DFT results

* CrSi3 in Pnma: r2SCAN density 4.36 g/cm³, energy above competing phases 246 meV/atom, cohesive energy 4.33 eV/atom, states at Fermi level 0.32 per eV per atom